RbNi<sub>2</sub>F<sub>6</sub> in Fd-3m by r2SCAN+U -> unscreened plasma energy of free electrons 1.70 eV, lowest plasmon 1.54 eV, width of clear window above plasmon 6.73 eV, sunlight absorbed by an opaque piece 69 %, daylight through a 10 nm film 95 %, mean interband ε2 from 800 to 2500 nm 2.5
Tl<sub>5</sub>Ca<sub>3</sub>Cl<sub>12</sub> in P-62m by r2SCAN+rVV10 -> unscreened plasma energy of free electrons 1.14 eV, least unscreened plasma energy over polarisations 0.66 eV, lowest plasmon 0.90 eV, width of clear window above plasmon 0.93 eV, sunlight absorbed by an opaque piece 88 %, daylight through a 10 nm film 95 %
Sc<sub>2</sub>Rh<sub>4</sub>Ir<sub>2</sub>C in I4/mmm by r2SCAN meta-GGA -> unscreened plasma energy of free electrons 5.10 eV, least unscreened plasma energy over polarisations 5.01 eV, lowest plasmon 20.90 eV, sunlight absorbed by an opaque piece 42 %, daylight through a 10 nm film 17 %, width of hyperbolic range 0.00 eV
Sc<sub>2</sub>Ru<sub>5</sub>SnB<sub>2</sub> in P4/mbm by r2SCAN meta-GGA -> unscreened plasma energy of free electrons 3.60 eV, least unscreened plasma energy over polarisations 2.34 eV, lowest plasmon 21.42 eV, sunlight absorbed by an opaque piece 46 %, daylight through a 10 nm film 34 %, width of hyperbolic range 0.00 eV
Y<sub>2</sub>Ni<sub>4</sub>ZnSn<sub>3</sub> in P-4m2 by r2SCAN meta-GGA -> unscreened plasma energy of free electrons 4.26 eV, least unscreened plasma energy over polarisations 3.67 eV, lowest plasmon 14.37 eV, plasmonic quality −ε1/ε2 at 633 nm 0.47, sunlight absorbed by an opaque piece 42 %, daylight through a 10 nm film 43 %
DyNi₂P₂ in I4/mmm, no. 139 by r2SCAN meta-GGA -> unscreened plasma energy of free electrons 4.33 eV, least unscreened plasma energy over polarisations 4.10 eV, lowest plasmon 18.76 eV, sunlight absorbed by an opaque piece 48 %, daylight through a 10 nm film 33 %, width of hyperbolic range 0.00 eV
SrPd2Ge in R-3m by r2SCAN meta-GGA -> unscreened plasma energy of free electrons 6.32 eV, least unscreened plasma energy over polarisations 2.33 eV, lowest plasmon 10.52 eV, plasmonic quality −ε1/ε2 at 633 nm 0.62, sunlight absorbed by an opaque piece 37 %, daylight through a 10 nm film 50 %
Ba<sub>2</sub>YTiO<sub>6</sub> in Fm-3m by r2SCAN meta-GGA -> unscreened plasma energy of free electrons 1.86 eV, lowest plasmon 1.03 eV, width of clear window above plasmon 3.06 eV, sunlight absorbed by an opaque piece 83 %, daylight through a 10 nm film 94 %, mean interband ε2 from 800 to 2500 nm 0.65
Zr<sub>2</sub>Ni<sub>2</sub>Al in P4/mbm by r2SCAN meta-GGA -> unscreened plasma energy of free electrons 3.67 eV, least unscreened plasma energy over polarisations 2.70 eV, lowest plasmon 16.16 eV, sunlight absorbed by an opaque piece 40 %, daylight through a 10 nm film 20 %, width of hyperbolic range 0.00 eV
Mg<sub>2</sub>Zr<sub>3</sub>TaN<sub>6</sub> in C2/m by r2SCAN meta-GGA -> unscreened plasma energy of free electrons 5.10 eV, least unscreened plasma energy over polarisations 4.61 eV, lowest plasmon 2.40 eV, width of clear window above plasmon 0.00 eV, plasmonic quality −ε1/ε2 at 633 nm 1.0, sunlight absorbed by an opaque piece 45 %
Sr3Pd2Pt2Ga4 in P-3m1 by r2SCAN meta-GGA -> unscreened plasma energy of free electrons 5.19 eV, least unscreened plasma energy over polarisations 3.79 eV, lowest plasmon 11.41 eV, plasmonic quality −ε1/ε2 at 633 nm 0.48, sunlight absorbed by an opaque piece 35 %, daylight through a 10 nm film 36 %
PdRh3Se8 in C2/m by r2SCAN+rVV10 -> unscreened plasma energy of free electrons 4.01 eV, least unscreened plasma energy over polarisations 3.47 eV, lowest plasmon 21.35 eV, sunlight absorbed by an opaque piece 43 %, daylight through a 10 nm film 24 %, width of hyperbolic range 0.00 eV
YMg<sub>2</sub>Rh in Cmcm by r2SCAN meta-GGA -> unscreened plasma energy of free electrons 3.97 eV, least unscreened plasma energy over polarisations 3.50 eV, lowest plasmon 11.69 eV, plasmonic quality −ε1/ε2 at 633 nm 0.21, sunlight absorbed by an opaque piece 38 %, daylight through a 10 nm film 30 %
MgRh<sub>6</sub>Ir in Fm-3m by r2SCAN meta-GGA -> unscreened plasma energy of free electrons 7.47 eV, lowest plasmon 22.06 eV, plasmonic quality −ε1/ε2 at 633 nm 1.3, sunlight absorbed by an opaque piece 18 %, daylight through a 10 nm film 14 %, mean interband ε2 from 800 to 2500 nm 77
Ca<sub>2</sub>NbNi<sub>3</sub>As<sub>4</sub> in P-4m2 by r2SCAN meta-GGA -> unscreened plasma energy of free electrons 3.09 eV, least unscreened plasma energy over polarisations 1.62 eV, lowest plasmon 17.60 eV, sunlight absorbed by an opaque piece 50 %, daylight through a 10 nm film 31 %, width of hyperbolic range 0.03 eV
Sc<sub>2</sub>Pd<sub>3</sub>Ag<sub>3</sub> in P6<sub>3</sub>/mmc by r2SCAN meta-GGA -> unscreened plasma energy of free electrons 2.62 eV, least unscreened plasma energy over polarisations 2.48 eV, lowest plasmon 9.52 eV, sunlight absorbed by an opaque piece 42 %, daylight through a 10 nm film 17 %, width of hyperbolic range 0.00 eV